Compound  Symmetry  System  Method  Remark  Result
HfZrO4  Pc  Sr on Hf's site next to Ta on Hf's site, polar orthorhombic phase, Hf and Zr in alternate (001) planes, charge -2, spin 1/2, about C1 symmetry, nucleus: Zr with 7 O at 2.07 to 2.23 Å, 3.44 Å from the atom with the most spin  r2SCAN on HSE06 geometries  hardly checked against measurements for such a metal; the isotropic part is numerically unsure by about 3 MHz; the isotropic part lacks core polarization; in a test radical the isotropic part was over 25% off the all-electron value  ⁹¹Zr isotropic hyperfine coupling constant -7.98 MHz
intact Ga–O bond close to the Al2O3/In0.5Ga0.5As(110) interface  -  0.0 Å into the amorphous Al2O3 from interface 1, the upper (110) face of In0.5Ga0.5As against Al2O3, total charge 0, reaction: Ga-O + H2 → Ga-H + H-O  HSE06 + transition-state theory with a kT/h prefactor  one path at one site in one model; not checked against measurements  log10 kf (kf in s⁻¹, ZPE-corrected) at 125 °C 5.3; log10 kf (kf in s⁻¹, ZPE-corrected) at 400 °C 8.7; log10(k_rev/s⁻¹) with zero-point energy correction at 125 °C 10.0; log10(k_rev/s⁻¹) with zero-point energy correction at 400 °C 11.4
SiGe (space group F-43m) doped with 7.3×10²⁰ cm⁻³ V occupying 3.12% of the Ge sublattice  -  ordered alloy, neutral dopants in a periodic supercell, undoped r2SCAN lattice parameters, without SOC  LAK on r2SCAN geometries  not checked against measurements  Fermi level depth below the valence band maximum (undoped host, rigid-band approximation, same hole concentration) 0.289 eV; DOS(EF) of the pristine host under equivalent rigid-band hole doping 4.1e+21 per eV per cm³
Si0.5Ge0.5(100)-(2×1), with one H on each dimer atom, then modified (added HF: 3.3 per nm²)  -  recoil ejection of SiHF from the surface, kick along the outward normal to the group SiHF as a whole, which has 2 Si-Ge bonds to the surface and whose Si lies 3.13 Å below the highest atom, 1.22 nm² cell at 0 K  r²SCAN  not checked against measurements  neutral SiHF removal energy at frozen geometry 4.15 eV
hydroxylated monoclinic ZrO2(-111), with 4.5 bridging OH per nm²  -  N atom (bonded to 2 N, and to Zr of the surface) of intact adsorbed benzotriazole, coverage 0.75 per nm²  PBEsol ΔSCF on r2SCAN+rVV10 geometries  its lab check passed, but had no case like this; at best metastable, as a reacted form is lower; a bond of the surface opens  N 1s binding energy (referenced to the vacuum level of the adsorbate-free surface, calibrated to one measured line) 405.66 eV
one H atom on free-standing graphene with a four-atom hole (one C and its three neighbours)  -  -  r2SCAN+rVV10  not checked against measurements; roughly relaxed, and needn't be a minimum or a saddle  energy at the narrowest point of the widest pore, relative to the free atom 0.41 eV
4H-SiC  -  Cl at an interstitial site, 4H, q = +1, without phonon-carrier scattering, n_def = 1×10²⁰ cm⁻³  PBEsol (partly with r2SCAN force constants) + T-matrix and Boltzmann transport  the same calculation in r2SCAN missed its lab check on dopants that give free carriers; the defect's scattering is probably a little low  average inverse relaxation time for phonon-defect scattering at 2 THz (force-constant change ΔK only) 0.061 ns⁻¹; average inverse relaxation time for phonon-defect scattering at 3 THz (force-constant change ΔK only) 0.36 ns⁻¹; average inverse relaxation time for phonon-defect scattering at 4 THz (force-constant change ΔK only) 1.5 ns⁻¹; average inverse relaxation time for phonon-defect scattering at 6 THz (force-constant change ΔK only) 15 ns⁻¹; average inverse relaxation time for phonon-defect scattering at 8 THz (force-constant change ΔK only) 96 ns⁻¹; average inverse relaxation time for phonon-defect scattering at 12 THz (force-constant change ΔK only) 95 ns⁻¹
bare tetragonal SrTiO3(001), TiO2-ended  -  ordered monolayer of the sulfonic acid C18H38O3S (R-SO3H → RSO3* + H*, R = octadecyl, H* on a surface anion)  rev-vdW-DF2  this kind of calculation missed its lab check  packing density with the lowest energy per molecule among 2.2, 3.3 and 4.95 3.30 molecules/nm²
hydroxylated monoclinic HfO2(001), with 7.6 bridging OH per nm²  -  reaction O-H* + O-AlMe(OiPr)* → (O)2Al(OiPr)* + CH4 (later ligand exchange; following O-H* + AlMe2(OiPr) → O-AlMe(OiPr)* + CH4; the grafted Al is bonded to two O and one OH of the surface), simulation box cross-sectional area: 1.06 nm2  transition-state theory on rev-vdW-DF2//r2SCAN+rVV10  r2SCAN+rVV10 missed its lab check on barriers  log10 of the barrier-crossing rate constant (k in s⁻¹) at 100 °C 1.6; log10 of the barrier-crossing rate constant (k in s⁻¹) at 200 °C 4.0; log10 of the barrier-crossing rate constant (k in s⁻¹) at 300 °C 5.6; log10 of the barrier-crossing rate constant (k in s⁻¹) at 400 °C 6.7
Na at the coincidence interface of Cu(111) with bcc Ta(110)  -  one solute atom per 0.78 nm², matched at 14:10 surface cells, rotated by 10.2°, Ta strained by 3.1% and -2.7%  RPBE  the same calculation in r2SCAN missed its lab check; an idealized interface, with no sites tried inside the Ta; the conductor would break within itself first  Rice-Wang embrittlement energy per solute atom, signed negative for embrittlers and positive for cohesion enhancers, solute ending up on the Cu fracture surface -1.83 eV
amorphous-phase TiSi2O6  -  reaction Si-O + H2O → Si-OH + H-O of one molecule with one Si-O bond, one 1.66 Å Si–O bond chosen for a low transition state, attacked Si bonded to 4 O, leaving O bonded to 1 Si and 1 Ti at 142° to the bond, in the product  r2SCAN+rVV10  a learned potential made the glass; other bonds change too  net charge on the attacked Si by Bader partitioning 3.25 e; q_Bader(leaving O) -1.20 e; net Bader charge on the reacting molecule's O -1.46 e; Bader effective charge of the H atom that undergoes transfer 0.68 e
alpha-As2Te3  C2/m  interstitial Si  DD-RSH-CAM  a lower state may be missing; the guest may have taken a host atom's site; spin-orbit coupling matters here, and is left out; this method missed its lab check  (0/2+) level relative to the valence band maximum 0.48 eV; (0/2+) level's depth below the conduction band minimum 0.12 eV
SiHCl3* → SiHCl2* + Cl* on Si/Ti-terminated Ti5Si3(0001)  -  -  harmonic transition-state theory on rev-vdW-DF2  this method missed its lab check on barriers; the saddle has no imaginary mode on a rigid slab; the program warned about an electronic state; the barrier may be too low, as DFT didn't follow the whole path; it probably has a faster way to split  log10 of the reactive sticking probability at 300 °C 0.0
TiSi2(111) surface reaction Si2Cl6* → SiCl2SiCl3* + Cl* (C54 structure, Si-terminated slab, 5.1 at./nm² of preadsorbed I)  -  slab area 1.36 × 10⁻¹⁴ cm² per cell  r2SCAN+rVV10//rev-vdW-DF2  the same calculation in rev-vdW-DF2 missed its lab check on clean surfaces' barriers; the layer rearranges into a higher form than its reference, and a lower one may exist; only an estimate, as no saddle converged  activation barrier relative to the adsorbed reactant 2.57 eV; apparent activation energy relative to the gas-phase reactant 2.05 eV
AbbA BccB stacking of GaSe-type Ga2SSe (Se-Ga-Ga-S from the bottom) on GaSe-type Ga2SSe (S-Ga-Ga-Se from the bottom)  -  stacking notation starts at the bottom, capitals mark anions  rev-vdW-DF2  not checked against measurements  Δφ (electrostatic potential in vacuum, above minus below) -24.5 mV; ω_shear (rigid layers) 13.9 1/cm; LB mode frequency (rigid-layer approximation) 26.9 1/cm; site-averaged interlayer electrostatic potential difference φ_upper − φ_lower -24.3 mV
an Al vacancy near the interface of SiO2 on the polar faces of Al0.25Ga0.75N  -  0.6 Å into the Al0.25Ga0.75N from interface 1, the metal face, (0001), of Al0.25Ga0.75N against SiO2, at a site bonded to 3 N + 1 O  HSE  one site in one model; this method missed its lab check  (-2/-3) charge transition level above the VBM of amorphous SiO2 3.79 eV; depth of the (-2/-3) defect level below the conduction band edge of amorphous SiO2 3.68 eV
OH-terminated anatase TiO2(001) (4.7 terminal OH nm⁻²)  -  O atom (in C3H6O; bonded to C, and to Ti of the surface; accepting an H bond from O) of reacted acetone (turned into C3H7O2 (with OH from the slab, on Ti)), θ = 0.78 nm⁻²  r2SCAN ΔSCF on r2SCAN+rVV10 geometries  not checked against measurements; the real surface's full reconstruction is left out; other products may be lower  core-level O 1s binding-energy shift (relative to O bonded to C in gaseous acetone) -1.01 eV; initial-state part of the O 1s shift (relative to O bonded to C in gaseous acetone) 1.47 eV; final-state (screening) part of the O 1s shift (relative to O bonded to C in gaseous acetone) -2.48 eV
an antiparallel bilayer of GaSe-type AlS on HfS2 in AbC BaaB stacking  -  sites lettered from the bottom, anions in capitals, strained to a common lattice  rev-vdW-DF2 with spin-orbit coupling  not checked against measurements  theoretical band-gap energy 0.9 eV
Ni3Si  Pm-3m, #221  La-for-Ni substitution  r²SCAN  -  q_Bader(La) 0.89 e; La magnetic moment 0 Bohr magnetons; trace of the relaxation volume tensor 22.8 Å3; minimum La-Ni distance 2.59 angstrom; minimum La-Si distance 2.81 angstrom
(V_O + 2H) defect near the interface of orthorhombic HfO2(100) on an amorphous SiO2 layer  -  offset 0.7 Å from interface no. 1 toward the interior of the orthorhombic HfO2  r²SCAN  one site in one model; a lower state of another sort isn't counted; the passivant doesn't stay bonded at the defect; its depth differs with its charge; not checked against measurements  binding energy (positive if bound) relative to 2 separate atoms of interstitial H 6.1 Å into the orthorhombic HfO2 (Fermi level at the VBM of orthorhombic HfO2) 0.17 eV
V_O near the HfSiO4/Si(001) interface  -  interface 1: HfSiO4/top Si(001) face, depth into amorphous HfSiO4: 4.0 Å, site coordination: 2 Hf + 1 Si  HISS  one site in one model; includes a wider rearrangement of the stack; a nearby site is lower; a lower state of another sort isn't counted; the defect moves or rebonds away from this site; not converged with the cell's size; a lower structure may be missing; the same calculation in HSE06 missed its lab check  U_eff = E(q+1) + E(q−1) − 2E(q) at q = +1 0.33 eV
perovskite SrZrO3:Zn (1 Zn_Sr per 8 f.u.)  -  no residual stress, S.G. Pm  r2SCAN+rVV10  not checked against measurements  fractional contribution of oxygen to the valence band edge 0.96; fractional contribution of zirconium to the conduction band edge 0.84; fractional contribution of strontium to the conduction band edge 0.09; fractional contribution of oxygen to the conduction band edge 0.07
inverse spinel Zn2SnO4  P4122, #91  Mn-for-Zn substitution, substitutional site 4a, coordination number 6 with O ligands, mean bond length at the site 2.13 Å  DD-RSH-CAM  this charge state isn't settled  d_min(Mn–O), q = +3 1.88 angstrom; Mn off-site displacement, q = +3 0.10 angstrom; d_min(Mn–O), q = +2 1.89 angstrom; Mn off-site displacement, q = +2 0.10 angstrom; d_min(Mn–O), q = +1 1.92 angstrom; Mn off-site displacement, q = +1 0.08 angstrom
non-crystalline In–Ga–Zn oxide with [In]:[Ga]:[Zn] = 5:1:6  -  Zn atom (bonded to 4 O at 1.90 to 2.19 Å), non-defective cell, melt-quench realization 5  r²SCAN  such values missed their lab check; a learned potential made the glass; the sign means little, as η is near 1  nuclear quadrupole coupling constant C_Q of ⁶⁷Zn 26.0 MHz; EFG tensor asymmetry 0.99
uncovered (111) face of aluminum  -  surface Al atom (bonded to 8 Al, and to C of the adsorbate; 0.1 Å above the adsorbate-free surface's top heavy atom; one of 2 alike) beside reacted W(CO)6 (split into C6O5W (on Al) and O (on Al)), θ = 0.91 nm⁻²  r2SCAN ΔSCF on r2SCAN+rVV10 geometries  its lab check passed, but had no case like this; other products may be lower  Al 2p3/2 binding energy (referenced to the Fermi level, calibrated to one measured line) 72.45 eV; ΔBE(Al 2p3/2) vs. the substrate peak -0.20 eV; initial-state term of ΔEB(Al 2p3/2) relative to the substrate line -0.34 eV; final-state relaxation term in BE(Al 2p3/2) − BE(substrate Al 2p3/2) 0.14 eV
In2O3 with an amorphous structure  -  In atom (bonded to 6 O at 2.12 to 2.23 Å) (the lower in coupling of 2 such), non-defective cell, melt-quench realization 6  HSE06 on r2SCAN geometries  such values missed their lab check, which had only other elements; a learned potential made the glass; the sign means little, as η is near 1  ¹¹⁵In quadrupolar coupling constant C_Q -126 MHz
α-Al2O3  -  C-for-Al substitution paired with a Ga-for-Al substitution, charge +2, C1 symmetry, local vibrational mode: the 2nd highest of 3  r²SCAN  its lab check passed, but had no case like this; a nearby empty level may soften the modes too much  harmonic isotope shift ν(¹³C) − ν(¹²C) for substitution of the defect C atom -40.4 1/cm
α-cristobalite SiO2(101) with 4.9 single silanols per nm²  -  Cu atom (in C5H12CuNO; bonded to O and N, and to 2 O of the surface) of the adsorbed product of the step O-H* + Cu(dmap)2 → O-Cu(dmap)* + Hdmap (dmap = 1-dimethylamino-2-propoxo), coverage 0.61 per nm²  PBEsol ΔSCF on r2SCAN+rVV10 geometries  its lab check passed, but had no case like this; its calibration, in a metal, may not carry over; the product may have lower forms; about the mean of a spin-split line; less sure for a transition metal in a compound  Cu 2p3/2 binding energy (referenced to the vacuum level of the adsorbate-free surface, calibrated to one measured line) 939.50 eV
β-Si3N4(0001) with F and NH coverages of 6.0 and 6.0 nm⁻²  -  etch step (*N)2SiF2 + CH3F(g) → (*N)SiF3 + *N(CH3) (CH3F breaking the Si-N back bond; once the site has reacted with 1 HF; the site also has a dative bond to *NH2), simulation box with 1.50 nm² in-plane area  HSE06-D3(BJ)//r2SCAN+rVV10  not checked against measurements  ΔE_ads prior to reaction (< 0 when bound) -0.25 eV; energy of reaction (infinitely separated reactants to product) 0.36 eV
C  Fd-3m  S on C's site next to interstitial H, charge +1, C3v symmetry, local vibrational mode: the 2nd highest of 2, a bend or wag of H across its bond to S, 2-fold degenerate  HSE06 at r2SCAN's lattice  -  mode frequency (harmonic) 1999 1/cm
YAG (Y3Al5O12)  Ia-3d  Li on Al's site, on the 24d site with 4 O neighbours at a mean 1.77 Å  r2SCAN with HSE06 band edges + a polaron self-interaction correction  such peaks were too low in GaN  free-to-bound emission peak (radiative electron capture, initial q = -1) 2.80 eV
ZB GaAs  -  Be-for-Ga substitution paired with a Se-for-As substitution, charge 0, C3v symmetry, atom: the defect's Be, with 3 As and 1 Se as neighbours  r²SCAN  -  largest eigenvalue of the on-site force-constant matrix (all other atoms held fixed) 7.40 eV/Å²; self-force constant along the middle principal axis with the rest of the lattice frozen 7.38 eV/Å²; smallest eigenvalue of the on-site force-constant matrix with all other atoms held fixed 4.21 eV/Å²